La₃Y₃PSb₅ in No. 1 by hybrid DFT (HSE06) (remark: doubtful: it includes the strain energy of another functional's geometry) → enthalpy of mixing ΔH_mix from the C2/m end members La₆PSb₅ and Y₆PSb₅ 13.47 meV per atom